The reaction Sn-O + H2O → Sn-OH + H-O of one molecule with one Sn-O bond in amorphous SnO2 network (at the barrier top, for one 2.05 Å bond chosen for a low TS, joining the attacked Sn (5 O neighbours) and the leaving O (3 Sn neighbours, at 106° and 126° to the bond)) was studied in r²SCAN+rVV10 (remark: a learned potential made the glass; other bonds change too; the attacked bond doesn't fully break), where its Bader atomic charge Q of the attacked tin centre equals 2.51 e, its partial charge (Bader) on the leaving O equals -1.28 e, its QTAIM charge of the molecule's O atom equals -1.30 e and its transferred-H Bader charge equals 0.65 e. Within RPBE ΔSCF on r²SCAN+rVV10 geometries, an S atom (bonded to 2 H, and to 2 Co of the surface) of intact adsorbed H2S on bare Co(0001) surface (surface coverage 1.19 nm⁻²) (remark: not checked against measurements; at best metastable, as a reacted form is lower) is found to have a work-function-corrected S 2p3/2 binding energy shift vs. S with 2 bonded H neighbours in H2S vapour (Φ of the adsorbate-free surface added) of -1.44 eV.